| compound | space group | case | functional | result |
|---|---|---|---|---|
| ScAgSe2 | R-3m, #166 | temperature: 300, bands: hse06, carriers: holes, doping: 19 | AMSET without the carriers' screening of phonons (r2SCAN's bands fitted to HSE06's, with spin-orbit coupling) | p-type Seebeck coefficient S (10¹⁹ cm⁻³, 300 K, AMSET) 161 μV K⁻¹; p-type PF_max (AMSET, 300 K) 2.5 μW/(cm K²); doping-optimised p-type AMSET power factor along the most favourable axis at 300 K 11.7 μW/(cm K²); thermoelectric power factor (PF) anisotropy ratio, best/worst axis, with hole doping optimized for the best axis (AMSET, T = 300 K) 1.7; p-type zT_max at 300 K for an assumed κ_lat 0.07 |
| Sc4CON2 | R-3m, #166 | - | DFT-r2SCAN | average volume per atom 11.8 Å3/atom |
| MgAg4 | I4/m | - | DFT-r2SCAN | G-modulus 30 GPa; Young's modulus of elasticity 81 GPa |
| CaPo (10-12) surface | P6_3/mmc, #194 | - | DFT-r2SCAN | specific surface energy 0.50 J/m² |
| Bi2OF4 | R-3m, #166 | - | HSE06+D3 | average volume per atom 16.1 Å3/atom |
| IrPtSiPS2 | P2_1, #4 | temperature: 300 | Boltzmann equation in PET-MAD, on a structure that the potential relaxed and DFT didn't | average κ_L at 300 K (MLIP, BTE) 38.58 W/m·K; BTE-calculated κ_latt in the direction of easiest heat flow at 300 K (ML interatomic potential) 39.21 W/m·K; lowest principal lattice thermal conductivity (LTC) at 300 K from a phonon BTE calculation with a machine learning potential (MLP) 37.78 W/m·K; κ_ph anisotropy ratio (max/min, 300 K, MLFF + BTE) 1.04; orientation-averaged phonon thermal conductivity at 300 K excluding phonon-isotope scattering (BTE with MLIP force constants) 39.33 W/m·K; mean relative phonon linewidth at 300 K (BTE, machine-learning potential) 0.29 % |
| Nb3MoO8 | Cm | - | Meep, on r2SCAN+U with the gap of HSE06 | extinction ratio of the wire grid at 248 nm 3.8 dB; wire-grid transmission for the passed polarisation at 248 nm 86 % |
| InCa3O2 | P6_3/mmc, #194 | - | DFT-r2SCAN | calculated density 3.96 g/cc; decomposition energy (negative if stable) 133 meV/atom; crystal binding energy relative to isolated atoms 4.60 eV/atom; total density of states (TDOS) at E_F 0.21 per eV per atom |